Simulation summary

- amorphous In-Ga-Zn oxide (In:Ga:Zn = 1:2:1), O atom (neighbours Ga at 1.83 Å (which has 3 O), In at 2.16 Å (5 O), In at 2.21 Å (6 O); 2.78 Å from the defect) at an O vacancy (charge +1; the missing O was bonded to 1 In, 1 Ga and 1 Zn; nearest metals Ga at 1.9 Å, In at 2.1 Å, Zn at 2.1 Å, Zn at 3.4 Å and Ga at 3.5 Å): r2SCAN (remark: a learned potential made the glass; this form is never the stable one in HSE06) l = 0 component of the spin population in the atom's PAW augmentation sphere 0.007 electrons, atomic p spin population (PAW sphere) 0.093 electrons
- bare Ru(0001), reaction [C4H7O2]* + HfCp(NMe2)3 → NMe2* + [C4H7O2]Hf(C5H5)(NMe2)2* (HfCp(NMe2)3 = (cyclopentadienyl)tris(dimethylamido)hafnium) at a full inhibitor layer of butanoic acid (bound by nPrCOOH → C4H7O2* + ½ H2; 6.3 per nm²), less one molecule per cell,, 1.57 nm² cell, gas at 10 Pa: transition-state theory on r2SCAN+rVV10 (remark: not checked against measurements; a structure isn't fully relaxed; a surface atom is drawn up, over an unknown barrier; from a constrained structure, not a true saddle; the final products' energy is unknown; with estimated vibrations) log10 of the site-normalized net reaction rate in s⁻¹ at 150 °C, with competing channels neglected -78.5, log10 of the site-normalized net reaction rate in s⁻¹ at 250 °C, with competing channels neglected -64.8, log10 of the site-normalized net reaction rate in s⁻¹ at 350 °C, with competing channels neglected -55.5
- GaMe3 adsorbed on Si(100)-(2×1), with one OH and one H on each dimer, and every OH on the same side of the row, coverage 0.85 per nm², intact: CCSD(T)-corrected RPA+rSE//r2SCAN+rVV10 (remark: not checked against measurements) adsorption energy (negative if bound) -0.87 eV
- Si0.5Ge0.5(100)-(2×1) with one H per dimer atom, etch step H(g) → H (on its neighbour Si), with the surface's Ge-Si parted (the first reaction of H• near the Ge-Si back bond of (*Si)2(*SiH)GeH), at a site where one Si atom starts bonded to Si at 2.35, Ge at 2.38, Ge at 2.40, Ge at 2.41 Å, 1.22 nm² cell: rev-vdW-DF2//r2SCAN+rVV10 (remark: not checked against measurements; one random arrangement of the alloy) reaction energy with the separated reactants as the zero of energy -1.34 eV
- bond scission of adsorbed CH3N(CH2)CHCN(CH3)CH3 that gives CH3N(CH)CHCN(CH3)CH3* and H* on cobalt (0001): rev-vdW-DF2 carbon-hydrogen distance in the activated complex (bond being broken) 1.65 Å, modulus of the imaginary harmonic frequency of the transition structure on a rigid slab 843 1/cm, net Bader charge of the adsorbate at the transition state -0.85 e, ΔZPE‡ (forward) -0.14 eV
- the second transition state in the aqueous cleavage of the Ge-O bond of Ge(OH)2F-OSiH3 (a cluster model of SiGe's oxide) by OH⁻, 3 further explicit waters, etchant at 1 mol/L, associative path; at this point: Ge-O breaks: ωB97M-V/SMD//B3LYP-D4 Ge(central)–O(leaving) Wiberg index 0.09, partial charge on the central Ge from IAO population analysis 1.80 e, IAO charge on the leaving O -1.04 e
- amorphous Ga-Zn oxide (Ga:Zn = 5:1), Ga atom (neighbours O at 1.82, 1.83 and 1.89 Å; nearest metal Ga at 2.72 Å; 1.71 Å from the defect) with the most spin in its sphere at an O vacancy (charge +1; the missing O was bonded to 3 Ga; nearest metals Ga at 1.6 Å, Ga at 1.7 Å, Ga at 2.6 Å, Ga at 3.3 Å and Ga at 3.4 Å): LAK on r2SCAN geometries (remark: not checked against measurements; a learned potential made the glass; the structure isn't a minimum in HSE06; the isotropic part lacks core polarization; this form is never the stable one in HSE06) isotropic hyperfine coupling a_iso of gallium-69 921 MHz, principal hyperfine parameter Aii(⁶⁹Ga), smallest by absolute value 858 MHz, ⁶⁹Ga HFC tensor principal value of intermediate magnitude 860 MHz, ⁶⁹Ga hyperfine coupling Azz (largest-magnitude principal value) 1047 MHz
- gaseous ZrClBr2⁻, triplet, anion of: dibromochlorozirconium: ωB97X-D3(BJ) (remark: a ground state's spin is unsure) Hirshfeld charge of the zirconium atom 0.11 e, Hirshfeld charge of the chlorine atom -0.34 e, Hirshfeld partial charge on each bromine atom -0.38 e, net Hirshfeld spin population at the Zr site 1.81, net Hirshfeld spin population at the Cl site 0.03, Hirshfeld spin population per Br atom 0.08
- gas-phase reaction Zn(OiPr)2 + H2S → Zn(OiPr)(SH) + iPrOH: transition-state theory on r2SCAN-D4//PBE0-D3(BJ) (remark: not checked against measurements; the reactants first form a complex; the barrier from the reactants' complex may be much higher) log10 of the effective first-order rate constant in s⁻¹ for 100 Pa of coreactant at 200 °C 4.7, log10 of the effective first-order rate constant in s⁻¹ for 100 Pa of coreactant at 300 °C 4.2, log10 of the effective first-order rate constant in s⁻¹ for 100 Pa of coreactant at 400 °C 3.9
- anatase TiO2:Hf (1 Hf_Ti per 8 f.u.), (101) film at -2% biaxial strain, space group Cm, the ideal anatase cell's axes: LDA (remark: not checked against measurements; includes local shifts around the defects) average Ti polar off-centering along a 0.021 Å, average polar shift of Ti in the b direction 0.000 Å, average polar displacement of Ti along c 0.001 Å, P_ionic from formal oxidation states 1.6 μC/cm²
- non-crystalline In–Ga–Zn oxide with [In]:[Ga]:[Zn] = 1:1:4, O atom (bonded to 1 Ga and 3 Zn; 2.43 Å from the defect) at an O vacancy holding one H (charge -1; as H on metal; the missing O was bonded to 1 In and 3 Zn; nearest metals Ga at 1.5 Å, In at 1.8 Å, Zn at 2.5 Å, Zn at 2.6 Å and Zn at 3.3 Å): r2SCAN (remark: not checked against measurements; a learned potential made the glass; metals trap two of the electrons, and in HSE06 such forms are almost never as stable as charge +1; without the cell's charged background, about 0.2 eV higher per unit of positive charge; with the core hole its sign may differ) O 1s binding energy shift in the initial-state approximation, relative to the O mean in the pristine film 0.50 eV, initial-state contribution to the O 1s binding energy shift, referenced to the same atom with no defect present 0.07 eV
- bare NiSi(010), in the setting Pnma, whose b is the shortest axis, reaction MoCl5 → MoCl4* + Cl* at a full inhibitor layer of aniline (bound by aniline → C6H6N* + H*; 2.7 per nm²), 1.13 nm² cell: rev-vdW-DF2//r2SCAN+rVV10 (remark: not checked against measurements; an unconfirmed saddle; the slab has a lower form) ETS relative to the separated reactants -1.85 eV, barrier height measured from the adsorbed state 0.20 eV
- a single Mo adatom on Mo(110) with Co in a quarter of its top layer: PBEsol (remark: the added element's arrangement is assumed) nearest Mo neighbor distance in the transition-state geometry of the most favorable hop 2.25 Å, perpendicular height at the transition state for the most favourable hop, referenced to the clean surface's highest atom 1.78 Å, Bader charge at the transition state of the lowest-barrier hop -0.03 e, magnitude of the Hirshfeld atomic spin population N↑ − N↓ of the adatom at the easiest hop's saddle point 0.02 μ_B
- wet-etch step in which aqueous HF and H3O⁺ together break the Si-N bond of SiH(NH2)2-NHSiH3 (a cluster representing high-hydrogen-content nitride or polysilazane), associative route in 1 M pre-associated etchant with 3 extra explicit solvent waters: LC-ωPBE-D3(BJ)/SMD//B3LYP-D4 (remark: this method missed its lab check) G(reactant complex) − G(separated reactants) at 25 °C -27.4 kJ/mol, ΔG(separated reactants → TS1) for Si-F formation with 4 H transfers at 25 °C -19.4 kJ/mol, Gibbs free energy at 25 °C of adduct intermediate Int1 referenced to the infinitely separated reactants -106.7 kJ/mol, Gibbs free energy change ΔG on going from the separated reactants to the second TS (Si–O bond formation) at 25 °C -86.8 kJ/mol, ΔG(IM2) relative to isolated reactants (adduct, T = 25 °C) -105.7 kJ/mol, relative free energy of TS3 (3 H transfers, 25 °C, isolated reactants = 0) -87.3 kJ/mol
- distorted, bare (100) slab of cubic TaN, surface Ta atom (bonded to 5 N, and to C of the adsorbate; 0.5 Å below the adsorbate-free surface's top heavy atom) beside reacted acetylacetone (enol) (split into C5H7O (on Ta) and OH (on Ta)), 0.65 nm⁻² coverage: RPBE ΔSCF on r2SCAN+rVV10 geometries (remark: its lab check passed, but had no case like this; the thin slab distorts; the surface is metastable, as it has a lower form; the slab is probably too thin, so it may be 0.4 eV off; other products may be lower) ΔBE(Ta 4f7/2) vs. the substrate peak -0.54 eV
- CaF2(111), reaction Ca* + F* + CH4(g) → Ca(CH3)* + HF(g) at a top Ca atom (originally bonded to 7 F), 1.52 nm² supercell: RPBE//r2SCAN+rVV10 (remark: not checked against measurements) reaction energy ΔE for taking up the ligand 3.21 eV